Computed values

crystal; space group; case; theory; remark; result
trigonal MgBe2V2O8; P-3; (0001) surface plane; r²SCAN; -; specific surface energy 0.71 J/m²
tetragonal YSc2Al9; P4/mmm; -; r²SCAN; -; magnetic moment 0.00 μ_B/atom
cubic In3MoF6; Fm-3m; -; r2SCAN+U; -; magnetic moment 0.00 μ_B/atom
hexagonal PdP; P63/mmc; -; r²SCAN; -; bulk modulus 156 GPa
triclinic Na6AgF12; P-1; -; r²SCAN; -; E_form -2.15 eV/atom
ScTaO4; P-421m; -; r²SCAN; without LO-TO splitting; maximum zone-center phonon frequency (no LO-TO splitting) 857 cm⁻¹
cubic MgCu2Sn; Fm-3m; -; r2SCAN, from the optical spectrum; -; ħω_p (Drude) 5.84 eV
CuAlTe2; I-42d; -; full matrix elements in PBEsol, on HSE06's bands; -; full-matrix-element hole mobility 410 cm²/Vs
cubic PdGa2; Fm-3m; -; r²SCAN; -; "modulus of elasticity in shear 19 GPa; tensile modulus 55 GPa"
CdI2-type nickel dioxide; -; -; AMSET without the carriers' screening of phonons (r2SCAN's bands fitted to HSE06's, with spin-orbit coupling); -; "AMSET electron drift mobility at T = 600 K 55 cm²/Vs; n-type PF_max at 600 K calculated with AMSET 46.1 μW/(cm K²); n-type Seebeck coefficient S (10¹⁹ cm⁻³, 600 K, AMSET) -504 uV/K; zT_max (n-type, 600 K, assumed κ_lat) 1.55; μ_e (AMSET, 600 K, second-best axis) 65 cm²/Vs; 1/τ_POP (electrons, pure crystal, 600 K) 27.5 per ps"
cubic Si15C12N4; I-43m; -; r²SCAN; -; cell volume per atom 10.4 Å3/atom
tetragonal Ag2ZnSiTe4; I-4; (001) surface plane; r²SCAN; may be polar; specific surface energy 0.42 J/m²
tetragonal LiInSi2N4; I-42m; -; r²SCAN; -; E_form -0.87 eV/atom
tetragonal AgZn2GaSe4; I-42m; -; r²SCAN; -; r2SCAN electronic dielectric constant 7.07
monoclinic Na2AgCu3O6; C2/m; temperature: 300, mass of: Ag, mass: 23.0; Boltzmann equation in PET-MAD, on a structure that the potential relaxed and DFT didn't, with Ag's mass set to 23; -; "wave-like tunneling fraction of κ_L at 300 K from the Boltzmann transport equation with a machine learning potential and one element's atomic mass altered 4.00 %; relative contribution of four-phonon processes to the scattering of heat-carrying modes at 300 K, from the Boltzmann transport equation with a machine-learned potential and one element's atomic mass modified 15.0 %; phonon MFP at 50% κ_L accumulation at 300 K from the MLIP-based BTE with the atomic mass of one element modified 15.6 nm; a-axis phonon thermal conductivity κ_ph at T = 300 K (Boltzmann transport, machine-learned force field, one element's mass artificially changed) 3.01 W/(m·K); κ_ph,b (300 K, BTE with an ML potential, modified mass for one atomic species) 29.15 W/(m·K); κ_lat,c (300 K, BTE, ML potential, mass substitution on one element) 3.42 W/(m·K)"
cubic LaPtSb; F-43m; -; r²SCAN; -; "modulus of elasticity in shear 28 GPa; tensile modulus 75 GPa"